{"compound": "intermediate of the gas-phase protolysis Ru(CH2CHCH2)2(cod) + HI → Ru(CH2CHCH2)(cod)I + CH3CHCH2", "system": "singlet, whose only reacting bonds are the old Ru-C and the new H-C; cod: 1,5-cyclooctadiene", "method": "ωB97X-D3(BJ)", "Ru-C bond length (bond that breaks during the reaction) [Å]": 2.13, "Mayer bond order (MBO) of the Ru–C bond cleaved during the reaction": 1.58, "H-I bond length (bond that breaks during the reaction) [Å]": 3.00, "Mayer bond order (MBO) of the H–I bond cleaved during the reaction": 0.07, "r_Ru–I (bond formed during the reaction) [Å]": 4.41, "bond order (Mayer) of the Ru–I bond formed on going from reactants to products": 0.08}
{"compound": "transition state of the gas-phase ligand exchange Ru(CH2CHCH2)2(cod) + BH3 → RuH(CH2CHCH2)(cod) + BH2CH2CHCH2", "system": "singlet path, step 1 of 2; cod: 1,5-cyclooctadiene", "method": "ωB97X-D3(BJ)", "Ru-C bond length (bond that breaks during the reaction) [Å]": 2.21, "Mayer bond order (MBO) of the Ru–C bond cleaved during the reaction": 1.36, "B-H bond length (bond that breaks during the reaction) [Å]": 1.20, "Mayer bond order (MBO) of the B–H bond cleaved during the reaction": 0.92, "r_Ru–H (bond formed during the reaction) [Å]": 2.87, "bond order (Mayer) of the Ru–H bond formed on going from reactants to products": 0.00}
{"compound": "gas-phase protolysis Ru(C2H5)Cp(CO)2 + PH3 → Ru(PH2)Cp(CO)2 + C2H6", "method": "ωB97X-D3(BJ)", "bond length r(Ru–C) (reactant 1, reacting bond) [Å]": 2.13, "Mayer bond order of the reacting Ru-C bond in the first reactant": 0.91, "q(Ru) (Hirshfeld, reactant 1) [e]": 0.33, "length of the hydrogen–phosphorus bond that reacts in the second reactant [Å]": 1.42, "Mayer bond order (MBO) of the reactive H–P bond in the second reactant": 0.98}
{"compound": "the gas-phase protolysis Ru(CH3)Cp(CO)2 + HCOOH → Ru(HCOO)(CH3)(CO)2 + CpH", "method": "ωB97X-D3(BJ)", "bond length r(Ru–C) (reactant 1, reacting bond) [Å]": 2.25, "Mayer bond order of the reacting Ru-C bond in the first reactant": 1.84, "q(Ru) (Hirshfeld, reactant 1) [e]": 0.33, "length of the hydrogen–oxygen bond that reacts in the second reactant [Å]": 0.97, "Mayer bond order (MBO) of the reactive H–O bond in the second reactant": 0.95}